Simulation summary

## Cu2ZnSi4CO12F2 (P-1)
r2SCAN+U+rVV10 results
remark: the magnetic order is undecided
site magnetic moment (max.): 0.76 μB
μ$_{0M}$: 0.09 T
ferromagnetic stabilization energy relative to the lowest competing magnetic order: -0.4 meV per magnetic atom

## LiCu2NbS4 (I-4)
DFT (r2SCAN) results
mean atomic volume: 19 Å³ per atom

## Nb$_{2}$VO$_{6}$ (P4$_{2}$/mnm)
r2SCAN+U results
formation energy: -2.9 eV/atom

## CoFeVO$_{5}$ (C2/c)
r2SCAN+U results
K$_{0}$: 134 GPa